Within rev-vdW-DF2, I(ads) on Ru(0001) carrying 1.3 preadsorbed ethylbenzene molecules per square nanometre (1.59 nm² cell, PhEt: ethylbenzene) (remark: this method missed its lab check on clean surfaces; the clean surface's cell may differ in width) is found to have a change in E_ads with respect to the pristine surface (positive = less strongly bound) of 0.16 eV.
Mo(C6H6) adsorbed on Mo(321) precovered with 16.2 O per nm² (1.11 nm² cell) was studied in r2SCAN+rVV10//rev-vdW-DF2 (remark: the same calculation in rev-vdW-DF2 missed its lab check on clean surfaces; an adsorbed state may be short-lived; an adsorbate's ring lies on the surface, and has nearly left its metal; it binds differently on the clean surface), where its change in E_ads with respect to the pristine surface (positive = less strongly bound) equals 0.67 eV.
CH2CH2OH adsorbed on Rh(111) precovered with 1.9 (EtCp) per nm² (1.57 nm² cell) was studied in rev-vdW-DF2 (remark: this method missed its lab check on clean surfaces; the clean surface's cell may differ in width), where its change in E_ads with respect to the pristine surface (positive = less strongly bound) equals 0.18 eV.
Ir(hfac)(CO)2 adsorbed on Ir(111) precovered with 15.5 Zn per nm² (1.61 nm² cell, hfac: hexafluoroacetylacetonate) was studied in r2SCAN+rVV10//rev-vdW-DF2 (remark: the same calculation in rev-vdW-DF2 missed its lab check on clean surfaces; it binds differently on the clean surface), where its change in E_ads with respect to the pristine surface (positive = less strongly bound) equals 1.91 eV.
SiH3N(CH3)2 on the Si-terminated TiSi2(111) slab (Strukturbericht C54, initial Br adatom density 8.8 per nm²) (1.36 nm² surface supercell) was studied in RPBE//rev-vdW-DF2 (remark: the same calculation in rev-vdW-DF2 missed its lab check on clean surfaces; the surface itself rearranges; an adsorbed state may be short-lived; it may split as it lands; the layer has a lower arrangement that the search missed; may include a further rebuilding of the surface; the layer is metastable; it binds differently on the clean surface), where its change in E_ads with respect to the pristine surface (positive = less strongly bound) equals 0.23 eV.
Within r2SCAN+rVV10//rev-vdW-DF2, MoO2Cl2 adsorbed on a silicon-terminated Mo3Si(110) slab precovered with 5.9 iodine atoms per nm² (1.35 nm² surface supercell) (remark: the same calculation in rev-vdW-DF2 missed its lab check on clean surfaces; it may split as it lands; it binds differently on the clean surface) is found to have a change in E_ads with respect to the pristine surface (positive = less strongly bound) of 2.40 eV.
Within rev-vdW-DF2, Al(CH3)3 adsorbed on Al-terminated RuAl(100) precovered with 2.5 Me-amd per nm² (1.61 nm² cell, Me-amd: N,N'-dimethylacetamidinate) (remark: this method missed its lab check on clean surfaces; the clean surface's cell may differ in width) is found to have a change in E_ads with respect to the pristine surface (positive = less strongly bound) of 0.48 eV.
atomic Cl adsorbed on Si-terminated CoSi2(111) precovered with 3.4 (EtCp) per nm² (1.49 nm² cell) was studied in r2SCAN+rVV10//rev-vdW-DF2 (remark: the same calculation in rev-vdW-DF2 missed its lab check on clean surfaces; the layer rearranges into a lower form than its reference; the clean surface's cell may differ in width), where its change in E_ads with respect to the pristine surface (positive = less strongly bound) equals 0.37 eV.
NiCp(NO) adsorbed on Ni-terminated δ-Ni2Si(100) (axes b < a < c) precovered with 5.7 CH3 per nm² (1.05 nm² surface supercell) was studied in r2SCAN+rVV10//rev-vdW-DF2 (remark: the same calculation in rev-vdW-DF2 missed its lab check on clean surfaces; the layer rearranges into a higher form than its reference, and a lower one may exist; an adsorbate's ring lies on the surface, and has nearly left its metal; it binds differently on the clean surface), where its change in E_ads with respect to the pristine surface (positive = less strongly bound) equals 1.51 eV.
Within optB88-vdW//rev-vdW-DF2, SiH3Cl adsorbed on a silicon-terminated NiSi2(111) slab precovered with 15.6 nickel atoms per nm² (1.15 nm² surface supercell) (remark: the same calculation in rev-vdW-DF2 missed its lab check on clean surfaces; it binds differently on the clean surface) is found to have a change in E_ads with respect to the pristine surface (positive = less strongly bound) of -1.24 eV.
Within rev-vdW-DF2, SiH3N(CH3)2(ads) on (Ni,Si)-terminated NiSi(111) with CO(ads) already present at 8.6 nm⁻² (1.16 nm² surface supercell) (remark: this method missed its lab check on clean surfaces; the surface itself rearranges; an adsorbed state may be short-lived; it may split as it lands; it binds differently on the clean surface) is found to have a change in E_ads with respect to the pristine surface (positive = less strongly bound) of 0.75 eV.
Within rev-vdW-DF2, SiH2Cl on CoSi(100), Co/Si-terminated, precovered with EtCp at 1.9 nm⁻² (1.56 nm² surface supercell) (remark: this method missed its lab check on clean surfaces; the clean surface's cell may differ in width) is found to have a change in E_ads with respect to the pristine surface (positive = less strongly bound) of 0.12 eV.
Within r2SCAN+rVV10//rev-vdW-DF2, Sc(Me-amd)3 adsorbed on Al/Sc-terminated Al3Sc(111) precovered with 6.9 CH3 per nm² (2.03 nm² cell, Me-amd: N,N'-dimethylacetamidinate) (remark: the same calculation in rev-vdW-DF2 missed its lab check on clean surfaces; it binds differently on the clean surface) is found to have a change in E_ads with respect to the pristine surface (positive = less strongly bound) of 1.81 eV.